DFT results

When rock-salt ScSb [Fm-3m] (+2% uniaxial strain along [001], other dimensions held) is calculated with DFT-LDA, the mean distance to the nearest neighbour is 2.877 Å, the shortest distance from Sb to its first shell of neighbours is 2.877 Å and the longest distance from Sb to its first shell of neighbours is 2.934 Å.

When monoclinic ordered Ge0.5Si0.5O2 [P2_1, monoclinic] (+1.5% biaxial strain in the (001) plane, other dimensions held) is calculated with DFT (PBEsol) (remark: doubtful), the mean distance to the nearest neighbour is 1.678 Å, the shortest distance from Ge to its first shell of neighbours is 1.759 Å and the longest distance from Ge to its first shell of neighbours is 1.772 Å.

When cubic aluminum antimonide (AlSb) [Fm-3m, cubic] (on the lattice of InSb) is calculated with DFT (PBE), the mean distance to the nearest neighbour is 3.063 Å and the mean distance from the Al site to its 6 nearest neighbours is 3.063 Å.

We ran DFT (PBEsol) on tetragonal Ag1 Pt2 Ti1 [P4/mmm, tetragonal] (on the lattice of TiAgAl2) and found that its mean distance to the nearest neighbour is 2.782 Å and its mean distance from the Pt site to its 12 nearest neighbours is 2.814 Å.

When trigonal Hf1 O6 Si1 Zr1 [P3m1, trigonal] (on the lattice of HfZrTiO6) is calculated with DFT (PBEsol), the mean distance to the nearest neighbour is 2.025 Å and the mean distance from the Si site to its 8 nearest neighbours is 2.033 Å.

We ran rev-vdW-DF2 on MnPS3 [C2/m] (+3% biaxial strain in the (001) plane, other dimensions held) and found that its mean distance to the nearest neighbour is 2.170 Å, its shortest distance from S to its first shell of neighbours is 2.058 Å and its longest distance from S to its first shell of neighbours is 2.060 Å.

We ran DFT (PBE) on monoclinic C1 Ge2 Si2 Sn1 [Cm, monoclinic] (+2.25% shear strain between [001] and [010]) and found that its mean distance to the nearest neighbour is 2.147 Å, its shortest distance from Sn to its first shell of neighbours is 2.259 Å and its longest distance from Sn to its first shell of neighbours is 2.259 Å.

When cubic lanthanum monoselenide (LaSe) [Fm-3m, cubic] (on the lattice of LaTe) is calculated with DFT (PBE), the mean distance to the nearest neighbour is 3.242 Å and the mean distance from the Se site to its 6 nearest neighbours is 3.242 Å.

When trigonal Hg1 Mg1 O4 Zn2 [P3m1, trigonal] (+2.25% shear strain between [0001] and [1-100]) is calculated with DFT (PBE), the mean distance to the nearest neighbour is 2.017 Å, the shortest distance from Zn to its first shell of neighbours is 1.964 Å and the longest distance from Zn to its first shell of neighbours is 2.039 Å.

When monoclinic Cr2 Hf1 N4 Zr1 [P2/m, monoclinic] (on the lattice of Cr2HfTiN4) is calculated with DFT (PBE), the mean distance to the nearest neighbour is 2.104 Å and the mean distance from the Zr site to its 6 nearest neighbours is 2.207 Å.

When hexagonal Cu1 Hf1 [P-6m2, hexagonal] (on the lattice of TiCu) is calculated with DFT (PBE), the mean distance to the nearest neighbour is 2.702 Å and the mean distance from the Hf site to its 12 nearest neighbours is 2.732 Å.

When rhombohedral Li2 Nb1 O6 Ta1 [R3, rhombohedral] (-3% uniaxial strain along [0001], other dimensions held) is calculated with DFT (PBEsol), the mean distance to the nearest neighbour is 1.924 Å, the shortest distance from Li to its first shell of neighbours is 2.004 Å and the longest distance from Li to its first shell of neighbours is 2.255 Å.

We ran DFT (PBE) on orthorhombic Ge1 O6 Zr2 [C222, orthorhombic] (on the lattice of GeTi2O6) and found that its mean distance to the nearest neighbour is 1.796 Å and its mean distance from the Zr site to its 4 nearest neighbours is 1.910 Å.

We ran PBE+D3(BJ) on hexagonal Mo1 S8 V2 W1 [P-6m2, hexagonal] (+2% uniaxial strain along [1-100], other dimensions held) and found that its mean distance to the nearest neighbour is 2.375 Å, its shortest distance from S to its first shell of neighbours is 2.347 Å and its longest distance from S to its first shell of neighbours is 2.420 Å.

When InAlO3 [R3c] (+1.5% biaxial strain in the (0001) plane, other dimensions held) is calculated with DFT (PBE), the mean distance to the nearest neighbour is 1.970 Å, the shortest distance from O to its first shell of neighbours is 1.925 Å and the longest distance from O to its first shell of neighbours is 2.310 Å.

We ran r2SCAN meta-GGA on monoclinic Hf1 O8 Ru2 Ti1 [P2/m, monoclinic] (+2.4% uniaxial strain along [100], other dimensions held) and found that its mean distance to the nearest neighbour is 2.000 Å, its shortest distance from Ti to its first shell of neighbours is 1.993 Å and its longest distance from Ti to its first shell of neighbours is 2.019 Å.